As measured, Ag2Se (α, P212121) has a formation enthalpy of -38.7 kJ/mol (298 K, from 1045-1166 K vapour pressures, torsion Knudsen). With DFT-r2SCAN, we obtain for Ag2Se (Cmcm) a ΔH_f of -0.1 eV per atom. With DFT-r2SCAN, we obtain for IrCo (R-3m) a worst-axis resistivity scaling figure of merit ρ_0 × λ of 15.1 ×10⁻¹⁶ Ω m². Calculations on Ru2AgSrO8 (C2/m) with DFT-r2SCAN yield an average Bader volume of Ag of 16.5 Å³, an average Bader volume of Sr of 17.9 Å³, an average Bader volume of Ru of 12.6 Å³ and an average Bader volume of O of 16.9 Å³. Calculations on PtIrCa (Imma) with DFT-r2SCAN yield a volume of 18 Å³/atom.